We ran PET-OMat-S (machine-learned potential) on TiSnS4 (space group Imma) (1 + 1 superlattice) and found that its enthalpy of formation is -0.77 eV/atom.

When Ti4CO2N (space group P4/mmm, No. 123) (m/n superlattice, m = 2, n = 2) is calculated with DFT-PBEsol, the enthalpy of formation is -2.03 eV/atom.

When VCoSe3 (space group P21/m, No. 11) is calculated with DFT (r2SCAN), the enthalpy of formation is -0.58 eV/atom.

We ran RPA@r2SCAN on MoAs (space group I41md) and found that its enthalpy of formation is -0.26 eV/atom.

When W4B3C3 (space group Amm2) (1 + 1 superlattice) is calculated with DFT (r2SCAN), the enthalpy of formation is 0.32 eV/atom.

When ordered Cr4In0.5Ga0.5 (space group P4/n, No. 85) (m/n superlattice, m = 2, n = 2) is calculated with r2SCAN-L, the enthalpy of formation is 0.20 eV/atom.

We ran BEEF-vdW on SrPd2Al (space group Pmmn) (remark: doubtful: it includes the strain energy of another functional's geometry) and found that its enthalpy of formation is -0.74 eV/atom.

When zinc-blende scandium nitride (space group F-43m, No. 216) is calculated with SevenNet-0 (machine-learned potential), the enthalpy of formation is -1.69 eV/atom. Measurements on ScN (Fm-3m) find a formation enthalpy of -75 kcal/mol (298 K).

We ran DFT-PBEsol on Fe3Ti2As2 (space group R3m, No. 160) and found that its enthalpy of formation is -0.63 eV/atom.

We ran DFT-PBEsol on Ca3Sr3SeTeS4 (space group C2, No. 5) (m/n superlattice, m = 2, n = 2) and found that its enthalpy of formation is -2.05 eV/atom.

When Pb2Ba (space group P-3m1, No. 164) is calculated with DFT (r2SCAN), the enthalpy of formation is -0.66 eV/atom.

When NbZrBa2O6 (space group P4/mmm, No. 123) (m/n superlattice, m = 1, n = 1) is calculated with DFT (r2SCAN), the enthalpy of formation is -3.39 eV/atom.